First-principles data

Crystal; Space group; Case; Method; Remark; Hole conductivity effective mass (directional harmonic mean) [m₀]
2H-copper(I) gallium oxide; -; under uniaxial strain of +2% in the [0001] direction; mBJ; doubtful; 6.438
NaSbV₄O₁₂; P-1; +2% biaxial strain parallel to (001); vdW-DF-cx; doubtful; 4.839
AlB₂N₂P; P3m1; -; BLYP; -; 0.401
Mg₅Hg₃S₇Se; P3m1; +1% biaxial strain parallel to (0001); LDA; -; 0.382